Calculated properties

MgAl2 (P-3m1) was studied in DFT-PBEsol, where its average DOS within approximately ±0.2 eV of the Fermi level equals 0.414 states/eV per atom.
Within DFT-PBE, a (110)-cut slab of BP (about 10 Å thick, with antimony in place of the outermost phosphorus) is found to have an average DOS within approximately ±0.2 eV of the Fermi level of 0.170 states/eV per atom.